Simulation summary

r²SCAN predicts that an O atom (bonded to 4 In; 3.68 Å from the defect) at an O vacancy holding one H (charge +1; as H on metal; the missing O was bonded to 2 In and 1 Zn; nearest metals Zn at 1.8 Å, In at 2.1 Å, In at 2.6 Å, In at 3.7 Å and Zn at 3.8 Å) in amorphous In-Zn oxide (In:Zn = 2:1) (remark: not checked against measurements; a learned potential made the glass; includes a lasting rearrangement of the glass; without the cell's charged background, about 0.2 eV higher per unit of positive charge; with the core hole its sign may differ) has an initial-state O 1s binding-energy shift (relative to its element's mean in the defect-free film) of 0.35 eV and an initial-state O 1s binding-energy shift (relative to the same atom without the defect) of -0.05 eV.

r²SCAN gives an O atom (bonded to 3 Ga; 2.58 Å from the defect) at an O vacancy holding one H (charge +1; as H on metal; the missing O was bonded to 4 Ga; nearest metals Ga at 1.9 Å, Ga at 2.1 Å, Ga at 2.5 Å, Ga at 2.7 Å and Ga at 3.0 Å) in amorphous In-Ga oxide (In:Ga = 1:5) (remark: not checked against measurements; a learned potential made the glass; the structure isn't a minimum in HSE06; includes a lasting rearrangement of the glass; without the cell's charged background, about 0.2 eV higher per unit of positive charge; with the core hole its sign may differ) an initial-state O 1s binding-energy shift (relative to its element's mean in the defect-free film) of 0.52 eV and an initial-state O 1s binding-energy shift (relative to the same atom without the defect) of 0.18 eV.

r²SCAN predicts that an O atom (bonded to 3 In and 1 Zn; 2.94 Å from the defect) at an O vacancy (charge 0; the missing O was bonded to 1 In and 2 Zn; nearest metals Zn at 1.6 Å, Zn at 1.6 Å, In at 1.8 Å, In at 3.1 Å and In at 3.6 Å) in amorphous In-Zn oxide (In:Zn = 5:1) (remark: not checked against measurements; a learned potential made the glass; with the core hole its sign may differ) has an initial-state O 1s binding-energy shift (relative to its element's mean in the defect-free film) of 0.15 eV and an initial-state O 1s binding-energy shift (relative to the same atom without the defect) of -0.01 eV.

r²SCAN gives an O atom (bonded to 4 Zn; 3.37 Å from the defect) at interstitial H (charge -1; as H on metal; nearest metals Zn at 1.6 Å, Zn at 1.7 Å, In at 3.1 Å, In at 3.4 Å and Zn at 3.4 Å) in amorphous InGaZnO_x (In/Ga/Zn molar ratio 5/1/6) (remark: not checked against measurements; a learned potential made the glass; usually not the lowest form at this charge; includes a lasting rearrangement of the glass; without the cell's charged background, about 0.2 eV higher per unit of positive charge; with the core hole its sign may differ) an initial-state O 1s binding-energy shift (relative to its element's mean in the defect-free film) of 0.53 eV and an initial-state O 1s binding-energy shift (relative to the same atom without the defect) of -0.04 eV.

r²SCAN predicts that an O atom (neighbours Ga at 1.84 Å (which has 4 O), Ga at 1.88 Å (4 O), In at 2.15 Å (6 O)) in amorphous InGaZnO_x (In/Ga/Zn molar ratio 1/4/1) (no defects, quench #8) (remark: not checked against measurements; a learned potential made the glass) has an initial-state O 1s binding-energy shift (relative to its element's mean in the defect-free film) of -0.23 eV.

r²SCAN gives an O atom (bonded to 1 In and 2 Ga; 3.08 Å from the defect) at an O vacancy (charge +2; the missing O was bonded to 1 In, 1 Ga and 1 Zn; nearest metals In at 2.1 Å, Zn at 2.3 Å, Ga at 2.6 Å, Ga at 3.7 Å and Ga at 3.9 Å) in amorphous In-Ga-Zn oxide (In:Ga:Zn = 1:2:1) (remark: not checked against measurements; a learned potential made the glass; without the cell's charged background, about 0.2 eV higher per unit of positive charge; with the core hole its sign may differ) an initial-state O 1s binding-energy shift (relative to its element's mean in the defect-free film) of 0.06 eV and an initial-state O 1s binding-energy shift (relative to the same atom without the defect) of 0.33 eV.

r²SCAN predicts that an O atom (bonded to 1 Ga and 3 Zn; 3.93 Å from the defect) at interstitial H (charge -1; as a hydroxyl; nearest metals Zn at 2.4 Å, Zn at 2.5 Å, Ga at 2.6 Å, Zn at 2.7 Å and Ga at 3.2 Å) in amorphous ternary oxide containing gallium and zinc in a mole ratio of 1 to 2 (remark: not checked against measurements; a learned potential made the glass; the structure isn't a minimum in HSE06; metals trap two of the electrons, and in HSE06 such forms are almost never as stable as charge +1; includes a lasting rearrangement of the glass; without the cell's charged background, about 0.2 eV higher per unit of positive charge; with the core hole its sign may differ) has an initial-state O 1s binding-energy shift (relative to its element's mean in the defect-free film) of 0.12 eV and an initial-state O 1s binding-energy shift (relative to the same atom without the defect) of 0.08 eV.

r²SCAN predicts that an O atom (bonded to 4 In; 2.98 Å from the defect) at an O vacancy holding two H (charge 0; as two H on metals; the missing O was bonded to 3 In; nearest metals In at 2.2 Å, In at 2.3 Å, In at 2.4 Å, In at 3.2 Å and In at 3.2 Å) in In$_2$O$_3$ in the amorphous state (remark: not checked against measurements; a learned potential made the glass; with the core hole its sign may differ) has an initial-state O 1s binding-energy shift (relative to its element's mean in the defect-free film) of 0.04 eV and an initial-state O 1s binding-energy shift (relative to the same atom without the defect) of 0.03 eV.

r²SCAN gives an O atom (bonded to 2 Ga and 2 Zn; 2.95 Å from the defect) at interstitial H (charge -1; as H on metal; nearest metals Ga at 1.5 Å, Zn at 2.4 Å, Ga at 2.5 Å, Ga at 2.9 Å and Ga at 3.3 Å) in amorphous ternary oxide containing gallium and zinc in a mole ratio of 2 to 1 (remark: not checked against measurements; a learned potential made the glass; usually not the lowest form at this charge; without the cell's charged background, about 0.2 eV higher per unit of positive charge; with the core hole its sign may differ) an initial-state O 1s binding-energy shift (relative to its element's mean in the defect-free film) of -0.29 eV and an initial-state O 1s binding-energy shift (relative to the same atom without the defect) of 0.10 eV.

r²SCAN gives an O atom (bonded to 3 In and 1 Ga; 2.99 Å from the defect) at an O vacancy (charge 0; the missing O was bonded to 4 In; nearest metals In at 1.7 Å, In at 1.9 Å, In at 2.3 Å, In at 2.4 Å and Ga at 3.5 Å) in amorphous ternary oxide containing indium and gallium in a mole ratio of 2 to 1 (remark: not checked against measurements; a learned potential made the glass; it may ionize in a larger cell; with the core hole its sign may differ) an initial-state O 1s binding-energy shift (relative to its element's mean in the defect-free film) of 0.23 eV and an initial-state O 1s binding-energy shift (relative to the same atom without the defect) of -0.03 eV.

r²SCAN predicts that an O atom (bonded to 2 Ga and 1 Zn; 2.77 Å from the defect) at an O vacancy (charge +2; the missing O was bonded to 1 In, 1 Ga and 1 Zn; nearest metals Zn at 1.8 Å, In at 2.3 Å, Ga at 2.5 Å, Ga at 3.5 Å and In at 4.0 Å) in a-InGaZnO$_4$ (low density, 5.24 g/cc) (remark: not checked against measurements; a learned potential made the glass; includes a lasting rearrangement of the glass; without the cell's charged background, about 0.2 eV higher per unit of positive charge; with the core hole its sign may differ) has an initial-state O 1s binding-energy shift (relative to its element's mean in the defect-free film) of 0.13 eV and an initial-state O 1s binding-energy shift (relative to the same atom without the defect) of -0.05 eV.

r²SCAN predicts that an O atom (bonded to 2 In and 1 Ga; to 3 In and 1 Ga without the defect; 3.69 Å from the defect) at interstitial H (charge -1; as a hydroxyl; nearest metals Ga at 2.4 Å, Ga at 2.6 Å, Ga at 2.6 Å, In at 2.7 Å and In at 3.4 Å) in amorphous ternary oxide containing indium and gallium in a mole ratio of 1 to 1 (remark: not checked against measurements; a learned potential made the glass; metals trap two of the electrons, and in HSE06 such forms are almost never as stable as charge +1; without the cell's charged background, about 0.2 eV higher per unit of positive charge; with the core hole its sign may differ) has an initial-state O 1s binding-energy shift (relative to its element's mean in the defect-free film) of -0.13 eV and an initial-state O 1s binding-energy shift (relative to the same atom without the defect) of -0.39 eV.

r²SCAN predicts that an O atom (bonded to 1 In, 1 Ga and 2 Zn; 2.72 Å from the defect) at an O vacancy holding one H (charge -1; as H on metal; the missing O was bonded to 1 In and 3 Zn; nearest metals Zn at 1.7 Å, Zn at 1.9 Å, In at 2.0 Å, Zn at 2.1 Å and Zn at 3.3 Å) in amorphous InGaZnO_x (In/Ga/Zn molar ratio 3/1/2) (remark: not checked against measurements; a learned potential made the glass; it may ionize in a larger cell; metals trap two of the electrons, and in HSE06 such forms are almost never as stable as charge +1; without the cell's charged background, about 0.2 eV higher per unit of positive charge; with the core hole its sign may differ) has an initial-state O 1s binding-energy shift (relative to its element's mean in the defect-free film) of 0.08 eV and an initial-state O 1s binding-energy shift (relative to the same atom without the defect) of 0.24 eV.

r²SCAN gives an O atom (bonded to 2 In and 1 Zn; 3.09 Å from the defect) at an O vacancy holding one H (charge -1; as H on metal; the missing O was bonded to 1 In, 1 Ga and 1 Zn; nearest metals Zn at 1.5 Å, In at 2.1 Å, Ga at 2.5 Å, Zn at 3.3 Å and Zn at 3.4 Å) in amorphous InGaZnO_x (In/Ga/Zn molar ratio 5/1/3) (remark: not checked against measurements; a learned potential made the glass; it may ionize in a larger cell; metals trap two of the electrons, and in HSE06 such forms are almost never as stable as charge +1; without the cell's charged background, about 0.2 eV higher per unit of positive charge; with the core hole its sign may differ) an initial-state O 1s binding-energy shift (relative to its element's mean in the defect-free film) of -0.18 eV and an initial-state O 1s binding-energy shift (relative to the same atom without the defect) of -0.10 eV.

r²SCAN gives an O atom (bonded to 4 Zn; 2.99 Å from the defect) at an O vacancy with one H 2.5 Å away (charge -1; as H on metal; the missing O was bonded to 1 In and 3 Zn; the metals nearest to the vacant site are In at 1.6 Å, Zn at 1.8 Å, Zn at 1.8 Å, Zn at 2.1 Å and In at 3.4 Å) in amorphous ternary oxide containing indium and zinc in a mole ratio of 1 to 2 (remark: not checked against measurements; a learned potential made the glass; it may ionize in a larger cell; metals trap two of the electrons, and in HSE06 such forms are almost never as stable as charge +1; without the cell's charged background, about 0.2 eV higher per unit of positive charge; with the core hole its sign may differ) an initial-state O 1s binding-energy shift (relative to its element's mean in the defect-free film) of 0.16 eV and an initial-state O 1s binding-energy shift (relative to the same atom without the defect) of -0.13 eV.

r²SCAN predicts that an O atom (bonded to 3 Ga; 3.26 Å from the defect) at interstitial H (charge -1; as a hydroxyl; nearest metals Ga at 2.4 Å, Ga at 2.6 Å, Zn at 2.6 Å, Ga at 2.7 Å and Zn at 2.9 Å) in amorphous ternary oxide containing gallium and zinc in a mole ratio of 5 to 1 (remark: not checked against measurements; a learned potential made the glass; metals trap two of the electrons; includes a lasting rearrangement of the glass; without the cell's charged background, about 0.2 eV higher per unit of positive charge; with the core hole its sign may differ) has an initial-state O 1s binding-energy shift (relative to its element's mean in the defect-free film) of -0.17 eV and an initial-state O 1s binding-energy shift (relative to the same atom without the defect) of 0.11 eV.

r²SCAN predicts that an O atom (bonded to 2 Ga and 1 Zn; 2.46 Å from the defect) at interstitial H (charge -1; as H on metal; nearest metals Zn at 1.6 Å, Ga at 1.8 Å, Zn at 2.4 Å, Ga at 3.0 Å and Zn at 3.1 Å) in amorphous ternary oxide containing gallium and zinc in a mole ratio of 1 to 1 (remark: not checked against measurements; a learned potential made the glass; usually not the lowest form at this charge; without the cell's charged background, about 0.2 eV higher per unit of positive charge; with the core hole its sign may differ) has an initial-state O 1s binding-energy shift (relative to its element's mean in the defect-free film) of -0.14 eV and an initial-state O 1s binding-energy shift (relative to the same atom without the defect) of -0.41 eV.

r²SCAN predicts that an O atom (bonded to 4 Ga; 3.97 Å from the defect) at interstitial H (charge +1; as a hydroxyl; nearest metals Ga at 2.4 Å, Ga at 2.5 Å, Ga at 2.5 Å, Ga at 2.6 Å and Ga at 3.0 Å) in Ga$_2$O$_3$ in the amorphous state (remark: not checked against measurements; a learned potential made the glass; without the cell's charged background, about 0.2 eV higher per unit of positive charge; with the core hole its sign may differ) has an initial-state O 1s binding-energy shift (relative to its element's mean in the defect-free film) of 0.22 eV and an initial-state O 1s binding-energy shift (relative to the same atom without the defect) of 0.04 eV.

r²SCAN predicts that an O atom (bonded to 2 Ga and 1 Zn; 2.65 Å from the defect) at an O vacancy holding two H (charge 0; as two H on metals; the missing O was bonded to 2 Ga and 1 Zn; nearest metals Ga at 1.8 Å, Ga at 1.9 Å, Zn at 2.5 Å, Ga at 2.6 Å and Zn at 3.2 Å) in amorphous InGaZnO_x (In/Ga/Zn molar ratio 1/3/6) (remark: not checked against measurements; a learned potential made the glass; with the core hole its sign may differ) has an initial-state O 1s binding-energy shift (relative to its element's mean in the defect-free film) of 0.64 eV and an initial-state O 1s binding-energy shift (relative to the same atom without the defect) of 0.25 eV.

r²SCAN predicts that an O atom (bonded to 4 In; 3.56 Å from the defect) (the lower in shift of 2 such) at an O vacancy (charge 0; the missing O was bonded to 2 In and 1 Ga; nearest metals In at 1.9 Å, In at 2.1 Å, Ga at 2.1 Å, In at 3.4 Å and In at 3.5 Å) in amorphous ternary oxide containing indium and gallium in a mole ratio of 3 to 1 (remark: not checked against measurements; a learned potential made the glass; it may ionize in a larger cell; with the core hole its sign may differ) has an initial-state O 1s binding-energy shift (relative to its element's mean in the defect-free film) of -0.35 eV and an initial-state O 1s binding-energy shift (relative to the same atom without the defect) of -0.14 eV.

r²SCAN predicts that an O atom (bonded to 1 Ga and 3 Zn; to 1 Ga and 2 Zn without the defect; 3.43 Å from the defect) at interstitial H (charge -1; as a hydroxyl; nearest metals Zn at 2.4 Å, Zn at 2.6 Å, Zn at 2.7 Å, Zn at 2.7 Å and Zn at 2.7 Å) in amorphous ternary oxide containing gallium and zinc in a mole ratio of 1 to 5 (remark: not checked against measurements; a learned potential made the glass; metals trap two of the electrons, and in HSE06 such forms are almost never as stable as charge +1; includes a lasting rearrangement of the glass; without the cell's charged background, about 0.2 eV higher per unit of positive charge; with the core hole its sign may differ) has an initial-state O 1s binding-energy shift (relative to its element's mean in the defect-free film) of -0.16 eV and an initial-state O 1s binding-energy shift (relative to the same atom without the defect) of 0.01 eV.

r²SCAN predicts that an O atom (bonded to 2 In and 2 Ga; to 1 In and 2 Ga without the defect; 2.56 Å from the defect) at an O vacancy holding one H (charge -1; as H on metal; the missing O was bonded to 1 In, 1 Ga and 1 Zn; nearest metals In at 1.9 Å, Ga at 2.0 Å, Zn at 2.4 Å, In at 2.5 Å and Ga at 3.0 Å) in amorphous InGaZnO_x (In/Ga/Zn molar ratio 3/2/1) (remark: not checked against measurements; a learned potential made the glass; it may ionize in a larger cell; metals trap two of the electrons, and in HSE06 such forms are almost never as stable as charge +1; includes a lasting rearrangement of the glass; without the cell's charged background, about 0.2 eV higher per unit of positive charge; with the core hole its sign may differ) has an initial-state O 1s binding-energy shift (relative to its element's mean in the defect-free film) of -0.05 eV and an initial-state O 1s binding-energy shift (relative to the same atom without the defect) of 0.30 eV.

r²SCAN predicts that an O atom (bonded to 1 In and 2 Ga; 3.13 Å from the defect) at interstitial H (charge -1; as a hydroxyl; nearest metals Ga at 2.5 Å, Ga at 2.6 Å, In at 2.6 Å, Ga at 2.8 Å and In at 2.8 Å) in amorphous ternary oxide containing indium and gallium in a mole ratio of 1 to 2 (remark: not checked against measurements; a learned potential made the glass; metals trap two of the electrons, and in HSE06 such forms are almost never as stable as charge +1; includes a lasting rearrangement of the glass; without the cell's charged background, about 0.2 eV higher per unit of positive charge; with the core hole its sign may differ) has an initial-state O 1s binding-energy shift (relative to its element's mean in the defect-free film) of 0.45 eV and an initial-state O 1s binding-energy shift (relative to the same atom without the defect) of 0.01 eV.

r²SCAN predicts that an O atom (bonded to 2 In and 1 Zn; 3.43 Å from the defect) at an O vacancy holding two H (charge +2; as one H on metal and a hydroxyl; the missing O was bonded to 1 In and 2 Ga; nearest metals Ga at 1.9 Å, Ga at 2.2 Å, In at 2.8 Å, In at 3.4 Å and In at 3.5 Å) in amorphous InGaZnO_x (In/Ga/Zn molar ratio 3/1/1) (remark: not checked against measurements; a learned potential made the glass; without the cell's charged background, about 0.2 eV higher per unit of positive charge; with the core hole its sign may differ) has an initial-state O 1s binding-energy shift (relative to its element's mean in the defect-free film) of -0.21 eV and an initial-state O 1s binding-energy shift (relative to the same atom without the defect) of 0.03 eV.